Simulation summary

anatase TiO2 [I41/amd], started as C2/c | DFT-LDA | E_f -3.40 eV atom⁻¹; vs expt.: formation enthalpy -939.7 kJ/mol (anatase, 298 K)
TaNb3P4 [P1], P1 configuration, 38% heteroatomic pairs | DFT (PBE) | E_f -1.02 eV atom⁻¹
LuAl2GaO6 [R3] | MACE-MPA-0 (machine-learned potential) | E_f -2.97 eV atom⁻¹
HfTiN2F2 [P-4m2] | rVV10 | E_f -2.24 eV atom⁻¹
Pb3Zn3S5Te [P3m1] | DFT (PBE) | E_f -0.45 eV atom⁻¹
W2PdNi [Pmmm] | DFT (PBE) | E_f 0.11 eV atom⁻¹
Cu2CdSiO4 [P-3m1] | rVV10 (remark: doubtful: it includes the strain energy of another functional's geometry) | E_f -0.96 eV atom⁻¹
Fe5Co3Pt2 [R-3m] | DFT (PBE) | E_f -0.06 eV atom⁻¹